DFT results

With PBEsol+DMFT, we obtain for a (100)-oriented surface of Ti$_6$IrCo (I4/mmm, no. 139) (slab thickness = 6.4 Å) a largest lasting moment of a d shell in the paramagnet of 0.425 μB, a largest instantaneous moment of a d shell of 1.753 μB and a mass enhancement of the quasiparticles of 1.307.
With PBEsol+DMFT, we obtain for Sc$_2$Ni$_2$GaSi (C2/m, no. 12) a largest lasting moment of a d shell in the paramagnet of 0.057 μB, a largest instantaneous moment of a d shell of 1.017 μB and a mass enhancement of the quasiparticles of 1.107.
Calculations on Pd substituting for Ge in Fe13Ge3 (Pm-3m) (1 in 6) with PBEsol+DMFT yield a largest lasting moment of a d shell in the paramagnet of 2.427 μB and a largest instantaneous moment of a d shell of 2.663 μB.
With PBEsol+DMFT, we obtain for sulfur at the oxygen position (site 1 of 7) in α-Na$_2$Cr$_2$O$_7$ (P$\bar{1}$, no. 2) (1/28 substitution) a largest lasting moment of a d shell in the paramagnet of 0.000 μB and a largest instantaneous moment of a d shell of 1.722 μB.
Calculations on nitrogen at the oxygen position (3-fold site) in orthorhombic CuGeO$_3$ (Pmma, no. 51) (1/18 substitution) with PBEsol+DMFT (remark: not the ground state) yield a largest lasting moment of a d shell in the paramagnet of 0.862 μB and a largest instantaneous moment of a d shell of 0.943 μB.
Calculations on Sr substituting for Ta in L12 TaCo3 (Pm-3m) (1 in 8) with PBEsol+DMFT yield a largest lasting moment of a d shell in the paramagnet of 0.261 μB and a largest instantaneous moment of a d shell of 1.454 μB.
With PBEsol+DMFT, we obtain for Mn$_3$FeNi$_{12}$ (Cmmm, no. 65) a largest lasting moment of a d shell in the paramagnet of 3.467 μB and a largest instantaneous moment of a d shell of 3.641 μB.
With PBEsol+DMFT, we obtain for Pd$_3$Ni$_5$ (R$\bar{3}$m, no. 166) a largest lasting moment of a d shell in the paramagnet of 0.653 μB and a largest instantaneous moment of a d shell of 1.067 μB.
With PBEsol+DMFT, we obtain for TaCo$_2$Al (Fm$\bar{3}$m, no. 225) a largest lasting moment of a d shell in the paramagnet of 0.499 μB and a largest instantaneous moment of a d shell of 1.456 μB.
Calculations on TaPt$_2$Ni (Pmmn, no. 59) with PBEsol+DMFT yield a largest lasting moment of a d shell in the paramagnet of 0.113 μB, a largest instantaneous moment of a d shell of 1.019 μB and a mass enhancement of the quasiparticles of 1.245.
Calculations on ZrNbAlC (P6$_3$mc, no. 186) with PBEsol+DMFT yield a largest lasting moment of a d shell in the paramagnet of 0.000 μB and a largest instantaneous moment of a d shell of 1.691 μB.
Calculations on Cr$_5$Pt$_3$ (Cmmm, no. 65) with PBEsol+DMFT yield a largest lasting moment of a d shell in the paramagnet of 1.458 μB and a largest instantaneous moment of a d shell of 2.553 μB.
With PBEsol+DMFT, we obtain for tellurium at the bismuth position in rhombohedral BiFeO$_3$ (R3c, no. 161) (1/6 substitution) a largest lasting moment of a d shell in the paramagnet of 4.740 μB and a largest instantaneous moment of a d shell of 4.765 μB.
With PBEsol+DMFT, we obtain for NiBiF$_5$ (C2/c, no. 15) (remark: not the ground state) a largest lasting moment of a d shell in the paramagnet of 1.928 μB and a largest instantaneous moment of a d shell of 1.946 μB.
Calculations on Fe$_3$Sn (P6$_3$/mmc, no. 194) with PBEsol+DMFT yield a largest lasting moment of a d shell in the paramagnet of 1.645 μB, a largest instantaneous moment of a d shell of 2.249 μB and a mass enhancement of the quasiparticles of 4.324.
Calculations on a (110)-oriented surface of Rh$_2$NiAl (Fm$\bar{3}$m, no. 225) (slab thickness = 4.2 Å) with PBEsol+DMFT yield a largest lasting moment of a d shell in the paramagnet of 0.524 μB, a largest instantaneous moment of a d shell of 1.183 μB and a mass enhancement of the quasiparticles of 1.838.